Computed values

Within SevenNet-l3i5 (machine-learned potential), TiPtCu2 intermetallic in P4/mmm, #123 (keeping the HfPtCu2 lattice) (remark: without LO-TO splitting) is found to have a top optical phonon of 117 cm⁻¹. Within HISS, ordered GeS0.25Se0.25Te0.5 in R3m, #160 (P = 1.5 GPa) is found to have a volume of 24 Å³ per atom.